First-principles data

Crystal; Symmetry; Method; Result
ThMgAsN; P4/nmm; r2SCAN; "density 7.11 g cm⁻³; energy relative to competing phases -68 meV per atom; cohesive energy (E_coh) 5.32 eV per atom"
TaW2Si5; P4/mmm, no. 123; r2SCAN; "density 10.25 g cm⁻³; energy relative to competing phases 210 meV per atom; cohesive energy (E_coh) 6.07 eV per atom; D(EF) 0.45 per eV per atom"